First-principles data

Formula, Method, Energy of the broken-symmetry triplet relative to the quintet [kJ/mol]
gaseous CoBr3, r2SCAN-D4//PBE0-D3(BJ), 90.9
gaseous NbF, ωB97M(2)//PBE0-D3(BJ), 48.5
gaseous VI, ωB97M(2)//PBE0-D3(BJ), 62.5